{"formula": "MgO", "sg": "Fm-3m", "case": "interstitial Co, in the growth that favours it most, with chemical potentials relative to the elements of 0 eV for Co", "xc": "r2SCAN with HSE06 band edges", "remark": "a lower state may be missing; not checked against measurements", "formation energy with Fermi level at valence band top (charge +2) [eV]": 1.87, "formation energy with Fermi level at valence band top (charge +1) [eV]": 4.47, "formation energy with Fermi level at valence band top (charge 0) [eV]": 9.42, "formation energy with Fermi level at valence band top (charge -1) [eV]": 15.67, "formation energy with Fermi level in mid gap [eV]": 7.74}
{"formula": "GaInZnO4", "sg": "R3m", "case": "Nb_Ga center, dopant-favourable growth limit, (Δμ_Nb, Δμ_Ga) = (-2.75, -0.8) eV with respect to the elements", "xc": "r2SCAN with HSE06 band edges + a polaron self-interaction correction", "remark": "not checked against measurements", "formation energy with Fermi level at valence band top (charge +1) [eV]": -1.53}
{"formula": "cubic TiSrO3", "case": "Cl_O center, dopant-favourable growth limit, (Δμ_Cl, Δμ_O) = (-3.13, -4.68) eV with respect to the elements", "xc": "r2SCAN with HSE06 band edges", "remark": "not converged with the cell's size; not checked against measurements", "formation energy with Fermi level at valence band top (charge +1) [eV]": -0.99, "formation energy with Fermi level in mid gap [eV]": 0.68}
{"formula": "rutile SnO2", "sg": "P42/mnm", "case": "Mn on Sn's site, in the growth that favours it most, with chemical potentials relative to the elements of -4.02 eV for Mn and -3.41 eV for Sn", "xc": "r2SCAN with HSE06 band edges", "remark": "the defect may not keep this charge in a larger cell; not checked against measurements", "formation energy with Fermi level at valence band top (charge +2) [eV]": 1.44, "formation energy with Fermi level at valence band top (charge +1) [eV]": 0.82}
{"formula": "ZrO2", "sg": "P42/nmc", "case": "Si_i center, atoms exchanged with reservoirs of the pure elements", "xc": "HSE06 hybrid DFT", "remark": "a lower state may be missing; the guest may have taken a host atom's site; not checked against measurements", "formation energy with Fermi level at valence band top (charge 0) [eV]": 6.11}
{"formula": "B-Ta2O5", "case": "Sn_Ta center, dopant-favourable growth limit, (Δμ_Sn, Δμ_Ta) = (-3.41, -8.07) eV with respect to the elements", "xc": "r2SCAN with HSE06 band edges", "remark": "not checked against measurements", "formation energy with Fermi level at valence band top (charge 0) [eV]": 2.19, "formation energy with Fermi level at valence band top (charge -1) [eV]": 3.12, "formation energy with Fermi level in mid gap [eV]": 0.75}
{"formula": "cubic diamond (C)", "case": "Na_i center, under the most favourable growth conditions for the dopant, Δμ_Na = 0 eV relative to the elemental phase", "xc": "r2SCAN with HSE06 band edges", "remark": "a lower state may be missing; not checked against measurements", "formation energy with Fermi level at valence band top (charge +1) [eV]": 14.68, "formation energy with Fermi level at valence band top (charge 0) [eV]": 18.49, "formation energy with Fermi level in mid gap [eV]": 17.33}
{"formula": "2H-WSe2", "sg": "P63/mmc", "case": "Sr_W center, atoms exchanged with reservoirs of the pure elements", "xc": "HSE06 hybrid DFT", "remark": "a hybrid suits this metal reservoir poorly; not checked against measurements", "formation energy with Fermi level at valence band top (charge 0) [eV]": 3.26, "formation energy with Fermi level at valence band top (charge -2) [eV]": 4.57}
{"formula": "2H-MoSe2", "case": "Re_Mo center, μ_Re = 0 eV and μ_Mo = 0 eV, referenced to the elements", "xc": "r2SCAN+rVV10 with HSE06 band edges", "remark": "not checked against measurements", "formation energy with Fermi level at valence band top (charge +1) [eV]": 0.80, "formation energy with Fermi level at valence band top (charge 0) [eV]": 1.85, "formation energy with Fermi level at valence band top (charge -1) [eV]": 3.22, "formation energy with Fermi level in mid gap [eV]": 1.50}
{"formula": "cubic Sc2O3", "case": "Cl_O center, dopant-favourable growth limit, (Δμ_Cl, Δμ_O) = (-3.39, -6.43) eV with respect to the elements", "xc": "r2SCAN with HSE06 band edges", "remark": "not converged with the cell's size; not checked against measurements", "formation energy with Fermi level at valence band top (charge +1) [eV]": -2.56, "formation energy with Fermi level at valence band top (charge 0) [eV]": 2.33, "formation energy with Fermi level at valence band top (charge -1) [eV]": 7.51, "formation energy with Fermi level in mid gap [eV]": 0.29}
{"formula": "InP", "case": "Cr_In center, dopant-favourable growth limit, (Δμ_Cr, Δμ_In) = (-0.4, 0) eV with respect to the elements", "xc": "r2SCAN+rVV10 with HSE06 band edges", "remark": "not checked against measurements", "formation energy with Fermi level at valence band top (charge +1) [eV]": 1.13, "formation energy with Fermi level at valence band top (charge 0) [eV]": 1.63, "formation energy with Fermi level at valence band top (charge -1) [eV]": 2.66, "formation energy with Fermi level at valence band top (charge -2) [eV]": 4.50, "formation energy with Fermi level in mid gap [eV]": 1.63}
{"formula": "rhombohedral Sb2Te3", "sg": "R-3m", "case": "P_Te center, substituting at Wyckoff site 6c with 3 Sb around it at a mean 3.00 Å, best-case growth environment for doping, P at 0 eV and Te at -0.22 eV versus their elemental reservoirs", "xc": "r2SCAN+rVV10 with HSE06 band edges", "remark": "an unsure finite-size correction; not checked against measurements", "formation energy with Fermi level at valence band top (charge -1) [eV]": 0.62, "formation energy with Fermi level in mid gap [eV]": 0.41}
{"formula": "zinc-blende GeSi", "case": "As_Ge center, dopant-favourable growth limit, (Δμ_As, Δμ_Ge) = (-0.24, 0) eV with respect to the elements", "xc": "r2SCAN with HSE06 band edges", "remark": "not converged with the cell's size; not checked against measurements", "formation energy with Fermi level at valence band top (charge 0) [eV]": 1.10}
{"formula": "rhombohedral YOF", "sg": "R-3m", "case": "N_F center, dopant-favourable growth limit, (Δμ_N, Δμ_F) = (-1.03, -5.22) eV with respect to the elements", "xc": "r2SCAN with HSE06 band edges", "remark": "an unsure finite-size correction; not checked against measurements", "formation energy with Fermi level at valence band top (charge +4) [eV]": -3.10}
{"formula": "YAl3N4", "sg": "Cm", "case": "Cu on Y's site, an ordered alloy, in the growth that favours it most, with chemical potentials relative to the elements of 0 eV for Cu and -2.89 eV for Y", "xc": "r2SCAN with HSE06 band edges", "remark": "the host itself is unstable; the chemical potentials are unsure; not checked against measurements", "formation energy with Fermi level at valence band top (charge +3) [eV]": -0.58, "formation energy with Fermi level at valence band top (charge +2) [eV]": -0.24, "formation energy with Fermi level at valence band top (charge +1) [eV]": 0.62, "formation energy with Fermi level at valence band top (charge 0) [eV]": 1.47, "formation energy with Fermi level at valence band top (charge -1) [eV]": 3.26, "formation energy with Fermi level at valence band top (charge -2) [eV]": 6.22}
{"formula": "BiSbTe3", "sg": "P2/m", "case": "Hf_Bi center, alloy with ordered site occupancies, growth conditions best suited to forming the defect, μ_Hf − μ_Hf(elemental) = -2.5 eV, μ_Bi − μ_Bi(elemental) = -0.34 eV", "xc": "r2SCAN+rVV10 with HSE06 band edges + a hydrogenic model with r2SCAN's band mass", "remark": "an unsure finite-size correction; not checked against measurements", "formation energy with Fermi level at valence band top (charge 0) [eV]": 0.76}
{"formula": "alpha-SnO", "sg": "P4/nmm", "case": "C on Sn's site, in the growth that favours it most, with chemical potentials relative to the elements of 0 eV for C and 0 eV for Sn", "xc": "r2SCAN+rVV10 with HSE06 band edges", "remark": "an unsure finite-size correction; not checked against measurements", "formation energy with Fermi level at valence band top (charge +2) [eV]": 5.01, "formation energy with Fermi level at valence band top (charge 0) [eV]": 4.26, "formation energy with Fermi level in mid gap [eV]": 4.26}
{"formula": "GaAs", "case": "K_Ga center, atoms exchanged with reservoirs of the pure elements", "xc": "HSE06 hybrid DFT", "remark": "not converged with the cell's size; not checked against measurements", "formation energy with Fermi level at valence band top (charge 0) [eV]": 3.83}
{"formula": "ferroelectric NbLiO3", "sg": "R3c", "case": "Ge_Nb center, dopant-favourable growth limit, (Δμ_Ge, Δμ_Nb) = (-3.27, -7.58) eV with respect to the elements", "xc": "r2SCAN with HSE06 band edges", "remark": "not checked against measurements", "formation energy with Fermi level at valence band top (charge +3) [eV]": -1.50, "formation energy with Fermi level at valence band top (charge +2) [eV]": -0.16, "formation energy with Fermi level at valence band top (charge +1) [eV]": 1.29, "formation energy with Fermi level at valence band top (charge 0) [eV]": 2.42, "formation energy with Fermi level at valence band top (charge -1) [eV]": 3.64, "formation energy with Fermi level in mid gap [eV]": 1.12}
{"formula": "zinc-blende InSb", "sg": "F-43m", "case": "Na on In's site, in the growth that favours it most, with chemical potentials relative to the elements of -0.89 eV for Na and -0.41 eV for In", "xc": "r2SCAN+rVV10 with HSE06 band edges", "remark": "an unsure finite-size correction; not checked against measurements", "formation energy with Fermi level at valence band top (charge 0) [eV]": 2.23, "formation energy with Fermi level at valence band top (charge -2) [eV]": 2.48}
{"formula": "Si2ON2", "sg": "Cmc21", "case": "Y on Si's site, in the growth that favours it most, with chemical potentials relative to the elements of -4.18 eV for Y and -1.6 eV for Si", "xc": "r2SCAN with HSE06 band edges + a polaron self-interaction correction", "remark": "not converged with the cell's size; not checked against measurements", "formation energy with Fermi level at valence band top (charge 0) [eV]": 5.50}
{"formula": "Cu2O", "sg": "Pn-3m", "case": "Ti_Cu center, dopant-favourable growth limit, (Δμ_Ti, Δμ_Cu) = (-6.86, 0) eV with respect to the elements", "xc": "r2SCAN with HSE06 band edges", "remark": "an unsure finite-size correction; not checked against measurements", "formation energy with Fermi level at valence band top (charge +3) [eV]": 3.76}
{"formula": "Al7BN8", "sg": "Cm", "case": "W_Al center, ordered alloy, 4-fold N-coordinated 4b site, mean host bond length 1.90 Å, optimal growth conditions for incorporation on this site, μ(W) = 0 eV and μ(Al) = -2.23 eV with respect to the elements", "xc": "r2SCAN with HSE06 band edges", "remark": "the host itself is unstable; the chemical potentials are unsure; an unsure finite-size correction; not checked against measurements", "formation energy with Fermi level at valence band top (charge +3) [eV]": -4.92, "formation energy with Fermi level at valence band top (charge -3) [eV]": 17.54}
{"formula": "Al5Y3O12 garnet", "case": "Ti_i center, under the most favourable growth conditions for the dopant, Δμ_Ti = -0.41 eV relative to the elemental phase", "xc": "r2SCAN with HSE06 band edges", "remark": "a lower state may be missing; an unsure finite-size correction; not checked against measurements", "formation energy with Fermi level at valence band top (charge +4) [eV]": -10.74, "formation energy with Fermi level at valence band top (charge +3) [eV]": -7.83, "formation energy with Fermi level in mid gap [eV]": 1.55}
{"formula": "rhombohedral TiBaO3", "sg": "R3m", "case": "Al_i center, under the most favourable growth conditions for the dopant, Δμ_Al = -0.63 eV relative to the elemental phase", "xc": "r2SCAN with HSE06 band edges", "remark": "a lower state may be missing; not checked against measurements", "formation energy with Fermi level at valence band top (charge +3) [eV]": -6.33, "formation energy with Fermi level at valence band top (charge +2) [eV]": -2.94, "formation energy with Fermi level in mid gap [eV]": -0.39}
{"formula": "h-BN", "sg": "P63/mmc", "case": "Si on N's site, in the growth that favours it most, with chemical potentials relative to the elements of 0 eV for Si and -2.75 eV for N", "xc": "r2SCAN+rVV10 with HSE06 band edges", "remark": "not converged with the cell's size; the defect may not keep this charge in a larger cell; an unsure finite-size correction; not checked against measurements", "formation energy with Fermi level at valence band top (charge +4) [eV]": 4.58}
{"formula": "ordered inverse spinel SnZn2O4", "sg": "P4122", "case": "Ga_Zn center, 4a site, 6-fold coordinated by O, average neighbour distance 2.13 Å, at the chemical potentials giving the lowest formation energy, μ_Ga = -1.2 eV and μ_Zn = -0.48 eV referenced to the elements", "xc": "r2SCAN with HSE06 band edges + a hydrogenic model with r2SCAN's band mass", "remark": "not checked against measurements", "formation energy with Fermi level at valence band top (charge 0) [eV]": 0.39}
{"formula": "beta-Si3N4", "case": "Ce_Si center, dopant-favourable growth limit, (Δμ_Ce, Δμ_Si) = (-3.08, -1.6) eV with respect to the elements", "xc": "r2SCAN with HSE06 band edges", "remark": "not converged with the cell's size; an unsure finite-size correction; not checked against measurements", "formation energy with Fermi level at valence band top (charge -4) [eV]": 25.79}
{"formula": "wurtzite GaN", "sg": "P63mc", "case": "Ta on Ga's site, in the growth that favours it most, with chemical potentials relative to the elements of -1.4 eV for Ta and 0 eV for Ga", "xc": "r2SCAN with HSE06 band edges", "remark": "not checked against measurements", "formation energy with Fermi level at valence band top (charge +2) [eV]": -2.65, "formation energy with Fermi level in mid gap [eV]": 0.56}
{"formula": "wurtzite ZnO", "sg": "P63mc", "case": "Na on Zn's site, in the growth that favours it most, with chemical potentials relative to the elements of -1.72 eV for Na and -2.18 eV for Zn", "xc": "r2SCAN with HSE06 band edges", "remark": "not checked against measurements", "formation energy with Fermi level at valence band top (charge -1) [eV]": 2.35, "formation energy with Fermi level in mid gap [eV]": 1.08}
{"formula": "rutile TiO2", "sg": "P42/mnm", "case": "Cl on O's site, in the growth that favours it most, with chemical potentials relative to the elements of -1.72 eV for Cl and -3.71 eV for O", "xc": "r2SCAN with HSE06 band edges + a polaron self-interaction correction", "remark": "not converged with the cell's size; not checked against measurements", "formation energy with Fermi level at valence band top (charge 0) [eV]": 2.11}
{"formula": "α-quartz GeO2", "sg": "P3121", "case": "Hf on Ge's site, in the growth that favours it most, with chemical potentials relative to the elements of -6.41 eV for Hf and 0 eV for Ge", "xc": "r2SCAN with HSE06 band edges + a polaron self-interaction correction", "remark": "not checked against measurements", "formation energy with Fermi level at valence band top (charge +1) [eV]": 0.56}